Calculated properties

At the DFT-PBEsol level, the Σ11 (332)[1-10] symmetric tilt grain boundary in rock-salt TiN (remark: not checked against measurements) shows a grain-boundary energy, γ$_{GB}$ of 2.376 J m-2.

According to DFT-r2SCAN, the (211) twin boundary in C11b WSi2 (remark: not checked against measurements) has a grain-boundary energy γ$_{GB}$ of 1.596 J m-2 and an area-normalized excess volume of 0.22 Å.